DFT results

Within GGA-PBEsol, triclinic RbAuI2Br (P-1) is found to have a bulk modulus of 13 GPa.

Within GGA-PBE, the orthorhombic WGeSi (010) surface (Cmcm) (16.1 Å thick film) is found to have a density of states within about 0.2 eV of the Fermi level of 0.508 states/eV per atom.

Within PET-OMat-S (machine-learned potential), the neutral As_P defect in trigonal Al3PAs2 (P3m1) (24-atom cell, chemical potentials of the pure elements) is found to have a defect formation energy of 0.26 eV.

the hexagonal Lu2O3 (10-11) surface (10.9 Å thick film) was studied in MACE-MPA-0 (machine-learned potential), where its surface energy equals 1.67 J/m2.

A neutral Sn-on-Se antisite in Sn2GeSeTe2 (P3m1) (24-atom cell, from the pure elements) was studied in LDA (remark: doubtful), where its defect formation energy equals 1.43 eV.

An atomically thin sheet of monoclinic In4Te2SeS (Cm) (1-layer-thick film) was studied in PBEsol+D3 (remark: doubtful), where its electron affinity equals 4.31 eV.

Within PBE+D3(BJ), an atomically thin sheet of 3R-MoSSe (R3m) (1-layer-thick film) is found to have a cleavage energy of 0.56 J/m2.

Within PBE0@PBE, Ge2BiSbTe5 (Cm) is found to have a computed band gap of 1.40 eV.

Within LDA, Sb substituting for Te in HfZrSe2Te2 (P2/m) (25% Sb) is found to have a density of states within about 0.4 eV of the Fermi level of 0.344 states/eV per atom.

Within GGA-PBE, the tetragonal TiNbO4 (100) surface (P-421m) (7.2 Å thick film) is found to have a mean distance to the nearest neighbour of 1.906 Å, a distance between the film's outermost nuclei of 6.747 Å and a shortest distance between two atoms of 1.833 Å.

The Sb_Se defect in trigonal MoReS3Se (P3m1) (doped at 1 in 4, biaxially strained by -3% in the (0001) plane) was studied in PBE+D3(BJ), where its lattice constant a equals 3.041 Å, its lattice constant c equals 12.66 Å, its mean distance from the doped site to its 3 nearest neighbours equals 2.813 Å and its change in volume per atom equals 0.317 %.

the tetragonal TiS2 (110) surface (I-42d) (9.6 Å thick film) was studied in r²SCAN (remark: doubtful: the cells may differ in a second way, such as a distortion that only some of them made, so their differences needn't come from the stated change), where its computed band gap equals 1.43 eV. Measurements on bulk TiS2 (P-3m1) find a band gap of 0.2 eV (approximate, degenerate semiconductor).